Crystal  Space group  Case  Functional  Remark  Energy of substitution [eV]
In<sub>3</sub>AlP<sub>2</sub>Sb<sub>2</sub>  Pm, no. 6  Cd replacing In (site 3 of 3), 1/12 substitution  LDA  doubtful: it includes the strain energy of another functional's geometry  0.4
NbVO<sub>5</sub>  Pnma, no. 62  Ta replacing vanadium, 1/4 substitution  AM05  doubtful: it includes the strain energy of another functional's geometry  -1.1
Au<sub>3</sub>Cu<sub>13</sub>  Amm2, no. 38  Ag replacing Au (next to 2 Au and 10 Cu), 1/6 substitution  LDA  doubtful: it includes the strain energy of another functional's geometry  0.3
B2 CoAl  Pm-3m  Pb substituting for Al, 1 in 16  optB88-vdW  doubtful: it includes the strain energy of another functional's geometry  4.6
In<sub>3</sub>Ga<sub>2</sub>Al<sub>3</sub>As<sub>8</sub>  Cm, no. 8  S replacing As (site 4 of 8), 1/24 substitution  PET-OMat-S+D3(BJ) (machine-learned potential)  -  -0.3
CuMn<sub>2</sub>Ge<sub>2</sub>  P2/c, no. 13  Ga replacing Ge (6-fold site), 1/12 substitution  PBEsol  -  0.1
PtNiCuAl  Pmmm  Mn substituting for Ni, 1 in 8  r2SCAN  -  0.2
HfWSi  Pnma  K substituting for Hf, 1 in 8  r2SCAN+SOC  doubtful: it includes the strain energy of another functional's geometry  5.7
La<sub>6</sub>GeSe<sub>5</sub>  C2/m, no. 12  P replacing Se (site 3 of 3), 1/15 substitution  PBEsol  -  0.7
Se  Pm-3m, no. 221  Br on a lattice site, 1/32 substitution  r2SCAN  -  0.1
Ti<sub>3</sub>Co<sub>5</sub>  Cmmm, no. 65  Sc replacing Ti (10-fold site), 1/12 substitution  r2SCAN  doubtful: the cell isn't fully relaxed  -0.3
chalcopyrite AgInTe<sub>2</sub>  -  Gd replacing Ag, 1/8 substitution  PBEsol  doubtful  -0.9
Ag<sub>2</sub>In<sub>2</sub>SiS<sub>6</sub>  Cc, no. 9  Sb replacing Si, 1/4 substitution  LDA  doubtful: it includes the strain energy of another functional's geometry  3.2
ScAu<sub>2</sub>AgGa<sub>2</sub>  P-3m1, no. 164  Hf replacing Sc, 1/6 substitution  PET-MAD-S 1.6 (machine-learned potential)  -  0.8
Co<sub>2</sub>AgS<sub>4</sub>  I4<sub>1</sub>/amd, no. 141  Pb replacing Ag, 1/4 substitution  r2SCAN  -  -0.2
GaAl<sub>4</sub>As<sub>2</sub>Sb<sub>3</sub>  I-4m2, no. 119  Ge replacing Ga, 1/5 substitution  r2SCAN+SOC  doubtful: it includes the strain energy of another functional's geometry  1.6
ZrTaMo<sub>2</sub>S<sub>8</sub>  Pmm2, no. 25  W replacing Mo (site 1 of 2), 1/4 substitution  r2SCAN+SOC  doubtful: it includes the strain energy of another functional's geometry  0.2
CrFe<sub>4</sub>Ir  F-43m, no. 216  Rh replacing Ir, 1/4 substitution  SCAN+rVV10  doubtful: it includes the strain energy of another functional's geometry  0.0
In<sub>4</sub>Al<sub>2</sub>N<sub>3</sub>P<sub>3</sub>  Cm, no. 8  S replacing P (next to 2 Al and 2 In), 1/9 substitution  HSE06  -  -1.3
SrMg<sub>2</sub>Rh  R3m, no. 160  Ca replacing Mg (site 1 of 2), 1/16 substitution  r2SCAN+SOC  -  0.3
ordered Rb<sub>0.5</sub>Li<sub>0.5</sub>Br  P4/nmm, no. 129  Te replacing Br (6-fold site), 1/16 substitution  SevenNet-l3i5 (machine-learned potential)  doubtful: the cell's symmetry or starting geometry may have kept it from a lower structure  2.6
Cd3Zn4Te7  P1  Sb substituting for Te (site 3 of 7), 1 in 14  PBEsol  -  1.4
Y3NiIn2Ga3  P31m  Zn substituting for Ga, 1 in 9  r2SCAN  -  0.3
Ga<sub>3</sub>Al<sub>5</sub>N<sub>7</sub>As  Cm, no. 8  Sn replacing Ga (site 1 of 3), 1/6 substitution  PET-OMat-S (machine-learned potential)  -  2.4